First-principles data

According to DFT (r2SCAN), monoclinic CsScSe₂ (C2/c, #15) has a me* of 1.54 mₑ.

According to DFT (PBEsol), cubic LiNbF₆ (Fm3̄m, #225) (remark: doubtful) has a me* of 5.22 mₑ.

At the SOGGA11 level, SrCaO2 (I41/amd) shows an elastic-constant Debye temperature TD of 467.7 K.

At the DFT (r2SCAN) level, L12 Ag₃In (strained +3.38% in shear between [001] and [110]) shows a nearest-neighbor distance averaged over all atoms of 2.926 Å, a smallest first-neighbour distance of indium of 2.926 Å and a maximum distance from In to its first-shell neighbors of 2.997 Å.

According to r2SCAN+SOC, tetragonal Ti₂PdAg (P4/mmm, #123) has a theoretical bandgap energy of 0.00 eV.

At the HSE06+D3(BJ) level, monoclinic H₄SnAs₂F₂ (C2/m, #12) shows a V/N of 15.1 A^3/atom.

At the HSE06+BSE level, SrPbF6 (P312) (on the lattice of SrSnF6) shows a binding energy E_bind of the lowest momentum-direct exciton of 2.939 eV, an energy of the lowest optically active exciton of 3.639 eV and a refractive index at λ = 589 nm from the Bethe–Salpeter equation of 1.619.

At the hybrid DFT (HSE06) level, SrCu2Al9 (P6/mmm) shows a bulk modulus B of 71 GPa.